DFT results

Calculations on orthorhombic Cs$_2$Pb$_2$Cl$_3$IBr$_2$ (space group Pmm2) with r2SCAN+SOC (remark: doubtful: it includes the strain energy of another functional's geometry) yield an enthalpy of mixing ΔH$_{mix}$ from the Pmmm end members Cs$_2$Pb$_2$Cl$_3$Br$_3$ and Cs$_2$Pb$_2$Cl$_3$I$_3$ of 7.863 meV/atom. Calculations on orthorhombic Cs$_2$Pb$_2$Cl$_3$I$_2$Br (space group Pmmm) with MACE-MPA-0 (machine-learned potential) (remark: doubtful: the cell and its end members may not have kept one structure) yield an enthalpy of mixing ΔH$_{mix}$ from the Pmmm end members Cs$_2$Pb$_2$Cl$_3$Br$_3$ and Cs$_2$Pb$_2$Cl$_3$I$_3$ of 7.213 meV/atom.